DFT results

CoCu6Pt in P4/mmm, No. 123, +1.6% isotropic strain within the (001) plane
functional: EAM (force field)
strain energy per atom: 2.261 meV atom⁻¹
mean biaxial stress (tension positive): 1.831 GPa